DFT results

r²SCAN gives Al$_3$AuLa in No. 107 a formation energy of -0.72 eV per atom.

r²SCAN gives NiLuAs in No. 216 a formation energy of -1.01 eV per atom.